Computed values

According to r²SCAN, neutral antisite In on the Sc sublattice (site 2 of 2) in ordered YSc2.5In0.5N4 in P4/mmm (32 atoms/cell) has an avg. 1NN radial relaxation around the defect (+ outward, − inward) of 0.060 angstrom and a largest displacement of a host atom of 0.070 angstrom.
At the r²SCAN level, neutral antisite Ti on the Nb sublattice (site 2 of 2) in MoTiNb2C4 in I-4m2 (32 atoms/cell) shows an avg. 1NN radial relaxation around the defect (+ outward, − inward) of -0.026 angstrom and a largest displacement of a host atom of 0.032 angstrom.